Computed values

Compound, Space group, Theory, Computed bandgap energy [eV], expt.
Cs3Lu2Mg2Cl13, C2, HSE06, 6.33, -
B1 SrSe, -, HSE06, 3.06, "band gap 3.81 eV (NaCl type, single crystal, 2 K, indirect, X conduction band to Gamma valence band)"